{"formula": "As2 Ti1 W1", "sg": "#44", "case": "under biaxial strain of +1% in the (010) plane", "xc": "GGA-PBEsol", "cell parameter a [angstrom]": 3.362, "b [angstrom]": 3.358, "c-axis length [angstrom]": 11.51, "density ρ [g/cm^3]": 9.752, "mean distance to the closest neighbouring atom [angstrom]": 2.545, "shortest As–neighbor distance in the first coordination shell [angstrom]": 2.539}
{"formula": "RuCo3GeSi3", "sg": "R3", "xc": "GGA-PBEsol", "cell parameter a [angstrom]": 6.351, "c-axis length [angstrom]": 7.927, "density ρ [g/cm^3]": 7.821, "mean distance to the closest neighbouring atom [angstrom]": 2.328, "shortest Si–neighbor distance in the first coordination shell [angstrom]": 2.317, "maximum first-shell Si–neighbour separation r_max [angstrom]": 2.878}
{"formula": "Cu", "case": "uniaxially strained by +1.6% along [111]", "xc": "LDA", "cell parameter a [angstrom]": 3.533, "density ρ [g/cm^3]": 9.576, "mean distance to the closest neighbouring atom [angstrom]": 2.481, "shortest Cu–neighbor distance in the first coordination shell [angstrom]": 2.481, "maximum first-shell Cu–neighbour separation r_max [angstrom]": 2.515, "average lateral strain [%]": -0.445, "expt.": "unstrained Cu (cubic, Fm-3m): a = 3.61 Å; unstrained Cu (fcc, Fm-3m): density 8.94 g/cm³"}
{"formula": "Ta2WC3", "sg": "I4/mmm", "xc": "GGA-PBE", "cell parameter a [angstrom]": 3.142, "c-axis length [angstrom]": 13.35, "density ρ [g/cm^3]": 14.67, "mean distance to the closest neighbouring atom [angstrom]": 2.210}